First-principles data

With PET-OMat-S (machine-learned potential), we obtain for Mg4SeTe3 [P3m1] (+0.75% biaxial strain in the (0001) plane) a volume of 33 Å³ per atom. With GGA-PBEsol, we obtain for CsCl-type LaHg a density of states within about 0.2 eV of the Fermi level of 1.378 states/eV per atom and a mean Fermi velocity of 3.430 10⁵ m/s. Calculations on TiTa2NbC4 [Cm] (-3% biaxial strain in the (010) plane) with GGA-PBE yield a density of states within about 0.2 eV of the Fermi level of 0.306 states/eV per atom, an energy relative to the unstrained cell of 42.45 meV/atom and a mean in-plane stress, positive in tension of -21.55 GPa. With GGA-PBEsol, we obtain for Ga$_{4}$Al$_{2}$PAs$_{5}$ [P3m1] a hole mass (harmonic mean over directions) of 0.161 m_e. With GLLB-SC, we obtain for Mg$_{3}$Zn$_{2}$CdS$_{3}$Se$_{3}$ [P31m] a hole mass (harmonic mean over directions) of 0.414 m_e. With rev-vdW-DF2, we obtain for SnSeTe [P$\bar{6}$m2] a density of states within about 0.2 eV of the Fermi level of 0.603 states/eV per atom. Calculations on LuNbP$_{2}$I$_{2}$ [Pm] with GW (G0W0 from PBE) (remark: doubtful) yield a theoretical smallest direct gap of 1.741 eV. Calculations on Pt$_{4}$GeSi$_{3}$ [Pm] (-0.8% uniaxial strain along [010]) with GGA-PBE yield a theoretical band gap of 0.0 eV. Calculations on MoVC$_{2}$ [Pmma] (+1.5% biaxial strain in the (010) plane) with GGA-PBE yield a longest distance from V to its first shell of neighbours of 2.163 Å and a strain normal to the (010) plane of -0.938 %. Calculations on Pb2CuHgO4 [P4/mmm] with GGA-PBE yield a density of states within about 0.2 eV of the Fermi level of 0.106 states/eV per atom. Calculations on a sheet of Al2SeS with HSE yield a theoretical band gap of 2.8 eV. Calculations on TiBiFe₂O₆ [R3] (biaxially strained by -1% in the (112̄0) plane) with GGA-PBEsol yield a lattice constant c of 13.92 Å, a density of 6.913 g/cm³, a mean distance to the nearest neighbour of 1.981 Å, a shortest distance from Ti to its first shell of neighbours of 1.932 Å, a longest distance from Ti to its first shell of neighbours of 2.054 Å and a strain normal to the (11-20) plane of 1.046 %.